Simulation summary

HfTi5O6 (P-6) by PBE => average DOS within approximately ±0.4 eV of the Fermi level 0.169 states/eV per atom
TaMo2N3 (P-6m2) by PBE => average DOS within approximately ±0.4 eV of the Fermi level 0.403 states/eV per atom
V5P4Br4 (Cm), -1% biaxial strain in the (001) plane by PBE => average DOS within approximately ±0.4 eV of the Fermi level 0.581 states/eV per atom, ΔE vs. the undeformed cell 1.248 meV atom⁻¹, average in-plane stress (tensile positive) -0.998 GPa
In3Ga3N4As2 (P3m1), +0.5% (10-10) biaxial strain by WC => average DOS within approximately ±0.4 eV of the Fermi level 0.081 states/eV per atom
Fe7Co5Ni2 (P2/m), +1% (001) biaxial strain by PBEsol => average DOS within approximately ±0.4 eV of the Fermi level 0.955 states/eV per atom, degree of spin polarisation around E_F -66.61 %, largest on-site spin moment 2.713 Bohr magnetons, ΔE vs. the undeformed cell 1.645 meV atom⁻¹, average in-plane stress (tensile positive) 2.820 GPa
Pb3Ge13 (P3m1), at 2 GPa by SCAN => average DOS within approximately ±0.4 eV of the Fermi level 0.159 states/eV per atom
MoSe2 (Pa-3) by SCAN => average DOS within approximately ±0.4 eV of the Fermi level 0.139 states/eV per atom, degree of spin polarisation around E_F -63.11 %, largest on-site spin moment 2.125 Bohr magnetons
Co3In2Te2 (R-3m), spin-unpolarized by PBE => average DOS within approximately ±0.4 eV of the Fermi level 1.010 states/eV per atom
Ru2IrPdSi8 (R3m), pressure: 6 GPa by PBE => average DOS within approximately ±0.4 eV of the Fermi level 0.358 states/eV per atom
Cr2Te3 (P-31c) by r2SCAN => average DOS within approximately ±0.4 eV of the Fermi level 0.244 states/eV per atom, degree of spin polarisation around E_F 72.92 %, largest on-site spin moment 3.360 Bohr magnetons [measured: ordered moment 2.1 μB (for Cr, neutron diffraction)]
Mo2SeTe3 (P2_1/m) by r2SCAN => average DOS within approximately ±0.4 eV of the Fermi level 0.290 states/eV per atom
W3AlC2 (P6_3/mmc) by PBE => average DOS within approximately ±0.4 eV of the Fermi level 0.655 states/eV per atom
WV2ReS8 (P-6m2), on the lattice of WMo2ReS8 by optB86b-vdW => average DOS within approximately ±0.4 eV of the Fermi level 0.602 states/eV per atom
Ni8SiGe7 (Pm) by PBE (remark: doubtful: the average over energy may be far from the value at the Fermi level itself, and can even change the other way) => average DOS within approximately ±0.4 eV of the Fermi level 0.296 states/eV per atom
PdNi6AgIn4 (Pmm2), +2.25% (001) biaxial strain by PBE => average DOS within approximately ±0.4 eV of the Fermi level 0.775 states/eV per atom, ΔE vs. the undeformed cell 8.702 meV atom⁻¹, average in-plane stress (tensile positive) 3.428 GPa
monoclinic Nb6C5, +4.5% (010) biaxial strain by PBEsol => average DOS within approximately ±0.4 eV of the Fermi level 0.353 states/eV per atom, ΔE vs. the undeformed cell 71.55 meV atom⁻¹, average in-plane stress (tensile positive) 19.94 GPa
GaB2Sb2P (Amm2) by LDA => average DOS within approximately ±0.4 eV of the Fermi level 0.292 states/eV per atom
spinel ZnNi2O4, spin-unpolarized by PBEsol (remark: doubtful) => average DOS within approximately ±0.4 eV of the Fermi level 0.819 states/eV per atom
TaNbC2 (Pmm2) by LDA => average DOS within approximately ±0.4 eV of the Fermi level 0.761 states/eV per atom
Mn2CuAuIn8 (P422), +2% uniaxial strain along [110], other dimensions held by PBE => average DOS within approximately ±0.4 eV of the Fermi level 0.553 states/eV per atom, degree of spin polarisation around E_F 1.64 %, largest on-site spin moment 3.438 Bohr magnetons, ΔE vs. the undeformed cell 2.120 meV atom⁻¹, stress along the uniaxial loading direction (positive for tension) 1.681 GPa
MnFe2CoNi8 (Pmmm) by WC => average DOS within approximately ±0.4 eV of the Fermi level 0.793 states/eV per atom, degree of spin polarisation around E_F -32.49 %, largest on-site spin moment 3.284 Bohr magnetons
As8Te9 (R-3m) by r²SCAN+D3(BJ) => average DOS within approximately ±0.4 eV of the Fermi level 0.175 states/eV per atom
Ti4SSe7 (Pm) by r2SCAN => average DOS within approximately ±0.4 eV of the Fermi level 0.255 states/eV per atom
ScHf3Al12 (P4mm), uniaxial ε_[001] = -3%, ε_⊥ = 0 by PBE => average DOS within approximately ±0.4 eV of the Fermi level 0.301 states/eV per atom, ΔE vs. the undeformed cell 9.848 meV atom⁻¹, stress along the uniaxial loading direction (positive for tension) -6.370 GPa
MoReS2Te2 (Imm2), +2% (010) biaxial strain by PBE => average DOS within approximately ±0.4 eV of the Fermi level 0.418 states/eV per atom
W3Ta3Co7 (R3m) by PBE => average DOS within approximately ±0.4 eV of the Fermi level 1.139 states/eV per atom
NbW2C3 (P6_3/mmc) by PW91 (remark: doubtful) => average DOS within approximately ±0.4 eV of the Fermi level 0.306 states/eV per atom
Fe3Co2Ni7 (P-4m2) by r2SCAN => average DOS within approximately ±0.4 eV of the Fermi level 0.518 states/eV per atom, degree of spin polarisation around E_F -47.54 %, largest on-site spin moment 3.072 Bohr magnetons
Ti3NbO8 (P-4m2) by PBE => average DOS within approximately ±0.4 eV of the Fermi level 0.384 states/eV per atom, degree of spin polarisation around E_F 53.72 %, largest on-site spin moment 0.268 Bohr magnetons
thiospinel CuTi2S4 (Fd-3m) by GFN1-xTB (tight binding) => average DOS within approximately ±0.4 eV of the Fermi level 1.014 states/eV per atom
filled skutterudite LaFe4P12, -0.5% (001) biaxial strain by PBEsol (remark: doubtful) => average DOS within approximately ±0.4 eV of the Fermi level 0.286 states/eV per atom
PtPdSi2 (Cc), +3% (010) biaxial strain by r2SCAN => average DOS within approximately ±0.4 eV of the Fermi level 0.239 states/eV per atom